Computed values

Q: What does DFT (r2SCAN) give for Al1 Au11 Ba1 (space group C2/m)?
A: The average imaginary part of the interband relative permittivity (800–2500 nm) is 48.

Q: What does DFT (r2SCAN) give for Al1 Pt2 Sr2 Zn1 (space group Ibam)?
A: The unscreened Drude plasma frequency ħω_p is 4.10 eV, the unscreened plasma energy (minimum over polarisation directions) is 1.75 eV, the lowest-energy plasmon is 9.94 eV, the plasmonic quality factor −ε1/ε2 at 633 nm is 0.21, the opaque-surface solar absorptance α_sol is 40 % and the T_lum (film thickness 10 nm) is 30 %.

Q: What does r2SCAN+U give for Co1 Cr1 Ni1 O4 (space group P4_1)?
A: The distance to the convex hull is 49 meV/atom and the crystallographic density Dx is 5.65 g/cc.

Task: estimate the r2SCAN+rVV10 result for Ge2 La6 Sb1 Te3 (space group C2/m).
Answer: magnitude of CQ(Sb) 30.0 MHz and highest zero-field quadrupole resonance frequency of the Sb nuclei 8.87 MHz

Q: What does DFT (r2SCAN) give for Al5 Ti1 (space group Cmmm)?
A: The (ρλ)_max (worst transport axis) is 14.0 ×10⁻¹⁶ Ω m².

Q: What does DFT (r2SCAN) give for Al1 C1 Sn1 Y2 (space group P4/mmm)?
A: The L* value is 76, the colour parameter a* is 2, the colour coordinate b* is 2 and the C* is 3.

Q: What does r2SCAN+U give for Cr2 O13 V4 (space group P2_1/c)?
A: The shear modulus is 33.2 GPa, the Young's modulus E is 81.1 GPa, the lateral contraction ratio ν is 0.22, the crystallographic density Dx is 3.13 g/cc, the hydrostatic bulk modulus is 39.2 GPa and the universal anisotropy index A^U is 1.7.

Q: What does DFT (r2SCAN) give for B1 Cu2 Ga1 Se4 (space group I-4)?
A: The number of electrons in occupied 4p states per Se atom is 4.5 and the DOS-weighted average of E − E_VBM over occupied Se 4p states is -4.12 eV.